amorphous In-Ga-Zn oxide (In:Ga:Zn = 3:1:1), Ga atom (with a share of the trapped electrons; neighbours O at 1.92, 1.94 and 2.04 Å; nearest metal In at 2.76 Å; 1.43 Å from the defect) at an O vacancy with one H 2.8 Å away (charge -1; as H on metal; the missing O was bonded to 3 In and 1 Ga; the metals nearest to the vacant site are Ga at 1.4 Å, In at 2.0 Å, In at 2.5 Å, In at 3.6 Å and Ga at 3.9 Å)
functional: LAK on r2SCAN geometries
remark: such values missed their lab check; a learned potential made the glass; metals trap two of the electrons, and in HSE06 such forms are almost never as stable as charge +1; the sign means little, as η is near 1
C_Q(⁷¹Ga): 24.6 MHz
electric-field-gradient (EFG) asymmetry η: 0.93

amorphous HfO2 with 6.7 OH per nm², surface Hf atom (bonded to 7 O, and to Cl of the adsorbate; 3.3 Å below the adsorbate-free surface's top heavy atom) beside intact adsorbed SiMe2Cl2, coverage 0.84 per nm²
functional: PBEsol ΔSCF on r2SCAN+rVV10 geometries
remark: its lab check passed, but had no case like this; one small patch, and a learned potential made the glass; at best metastable, as a reacted form is lower; a bond of the surface opens; less sure for a transition metal in a compound
Hf 4f7/2 binding energy shift relative to the substrate peak: 0.37 eV

zinc-blende SiGe (F-43m), Co on Si's site, an ordered alloy, charge -2, spin 3/2, about Td symmetry, nucleus: Si with 4 Ge at 2.40 to 2.41 Å, 5.53 Å from the atom with the most spin, mean of 6 alike
functional: r2SCAN on HSE06 geometries
integrated spin magnetization in the atom's Voronoi volume: 0.001 electrons

interstitial H atom near the interface of SiO₂ with GaN(11̄00), d = 1.9 Å from interface 2 into a-SiO₂, bonding: 1 O (q = +1), 1 Si (q = -1)
functional: TASK
remark: one site in one model; shallow levels aren't counted; its depth differs with its charge
lowest-energy charge state with the Fermi level at the GaN valence band edge: 1 e
stable charge state for the Fermi level at the GaN conduction band minimum: -1 e

m-HfO₂ (111) slab in vacuum (P21/c, 6 cation layers), clean surfaces, 2 Y substituting for Hf and 1 O vacancy per 49 Å² cell, dopants in the subsurface (second) cation layer
functional: r2SCAN on r2SCAN+rVV10 geometries
remark: the same calculation in r2SCAN+rVV10 missed its lab check
energy of segregation from the film centre (negative if exothermic): -0.586 eV per Y

cubic ZnS, diffusion of interstitial N, path: the lowest for long-range travel, charge -1
functional: r2SCAN
remark: a rival form or path lies close; not checked against measurements
lowest principal value of the migration dipole tensor, P_saddle − ⟨P_ground⟩ with the ground state averaged over its orientations (positive when it dilates the lattice): -4.0 eV
intermediate principal value of the saddle-point elastic dipole tensor relative to the orientation-averaged ground state (positive = expansive): 1.2 eV
largest principal value of the saddle-point elastic dipole tensor relative to the orientationally averaged ground-state dipole tensor (positive for lattice expansion): 4.3 eV

gas-phase abstraction NbH3Cp2 + O → NbH2Cp2 + OH
functional: PW6B95-D3(BJ) on a saddle from the learned potential OrbMol-v2
remark: not checked against measurements; DFT didn't confirm this saddle
triplet transition-state electronic energy versus separated reactants: -9.4 kJ/mol

hydroxylated α-Al₂O₃(0001) surface with 15.3 bridging OH groups per nm², C atom (in a molecule with no bond to the surface; bonded to H, 2 C and Co; one of 5 alike) of intact adsorbed CoCp(CO)2, adsorbed at a surface density of 0.73 × 10¹⁴ per cm²
functional: r2SCAN ΔSCF on r2SCAN+rVV10 geometries
remark: its lab check passed, but had no case like this
C 1s core-level binding energy (CLBE, from the surface's pre-adsorption vacuum level, aligned to one measured peak): 290.01 eV

unmodified titanium (0001), ordered monolayer of the thiol C6H6S (R-SH → RS* + ½ H2, R = phenyl)
functional: BEEF-vdW on rev-vdW-DF2 geometries
remark: this kind of calculation missed its lab check; r2SCAN+rVV10's magnetism here may be an artefact; at one density or more, a ring has leant over, and binds through its carbons; at one density or more, without spin, though the layer may be magnetic; at one density or more, a packing with broken molecules is lower, so the layer may not last
surface density that minimises the energy per adsorbed molecule (3.37, 3.85 and 4.49 compared): 3.85 molecules/nm²

MgO (Fm-3m), F on O's site next to Ti on Mg's site, charge 0, spin 3/2, about Cs symmetry, nucleus: Ti with 5 O at 2.22 to 2.23 Å and 1 F at 2.28 Å, part of the defect and with the most spin
functional: DD-PBE0 on HSE06 geometries
remark: transition-metal guests' couplings missed their lab check; the orbital term is left out, and may be large
axial component of the ⁴⁷Ti hyperfine tensor, (A∥ − a_iso)/2: -1.21 MHz

HfZrO4 (Pc), N on O's site next to Sr on Hf's site, polar orthorhombic phase, Hf and Zr in alternate (001) planes, charge +2, spin 1/2, on the O site with 2 Hf and 1 Zr at a mean 2.11 Å, about C1 symmetry, nucleus: O with 2 Zr at 2.03 to 2.17 Å and 1 Hf at 2.14 Å, 2.59 Å from the atom with the most spin
functional: r2SCAN on HSE06 geometries
remark: in a test radical the isotropic part was over 25% off the all-electron value
¹⁷O isotropic hyperfine coupling constant: -2.33 MHz
¹⁷O anisotropic HFCC A_aniso (A∥ = A_iso + 2A_aniso): -2.00 MHz

polar orthorhombic (Pca21) Hf0.5Zr0.5O2 with Tb on 6.25% of the cation sites and compensating vacancies on 1.56% of the O sites, stress-free, one quasi-random Hf15Zr15Tb2O63 cell, single domain, axis 1 the long one and 3 along the polarization as counted from fluorite
functional: r2SCAN+rVV10
remark: not checked against measurements
d33: -2.6 pm/V
d31: -1.7 pm/V
d32: -2.8 pm/V
d15: -2.3 pm/V
d24: 7.5 pm/V
effective d33,f of a film clamped by its substrate, along c: -4.04 pm/V

CH3CH2O adsorbed on Rh(111) precovered with 1.9 (Cp) per nm², 1.57 nm² cell
functional: rev-vdW-DF2
remark: this method missed its lab check on clean surfaces; the clean surface's cell may differ in width
change in E_ads with respect to the pristine surface (positive = less strongly bound): 0.17 eV

amorphous multicomponent oxide with In, Ga and Zn cations in a mole ratio of 2:3:1, O atom (bonded to 1 Ga and 2 Zn; 2.52 Å from the defect) at interstitial H (charge -1; as a hydroxyl; nearest metals Zn at 2.3 Å, Zn at 2.4 Å, Ga at 2.5 Å, Ga at 2.6 Å and Zn at 2.7 Å)
functional: LAK on r2SCAN geometries
remark: such values missed their lab check; a learned potential made the glass; metals trap two of the electrons, and in HSE06 such forms are almost never as stable as charge +1
¹⁷O quadrupole coupling C_Q (eQV_zz/h): 5.04 MHz

vapor-phase ligand metathesis of SiH₂ClCH₃ with BH₃ giving SiH₃Cl and BH₂CH₃
functional: ωB97X-D3(BJ)
new Si–H bond length in the first product: 1.48 Å
Si–H Mayer bond order in the first product (new bond): 0.95
q_Si (Hirshfeld, product 1): 0.34 e
d(B–C) of the new bond in the second product: 1.56 Å
Mayer's bond order for the new boron-carbon bond in the second-listed product: 1.16
Hirshfeld charge of the boron atom in the second product: 0.18 e

a shorted capacitor of polar (Pca21) Hf0.5Zr0.5O2 (001) between N-ended WN(0001) electrodes, 8 cation planes thick, ordered alloy, NiAs-type WN strained to fit the film, abrupt single-domain model, polarization counted from cubic fluorite
functional: LDA on r2SCAN+rVV10 geometries
remark: the same calculation in r2SCAN+rVV10 missed its lab check; the electrode is strained by up to 7.2%; the relaxation didn't fully converge; an electrode reconstructed; includes any change in the interface's bonding
ferroelectric modulation of the electron barrier height (polarisation away from minus towards the electrode): -1.78 eV